Within HSE06, tetragonal Si3C2S2 in P-4m2, tetragonal is found to have a calculated minimum direct band gap of 1.23 eV.
cubic perovskite CsMgF3 was studied in HSE06, where its calculated minimum direct band gap equals 9.01 eV, its ρ_calc equals 4.77 g cm⁻³ and its energy above the lowest-energy combination of other phases equals 65 meV per atom.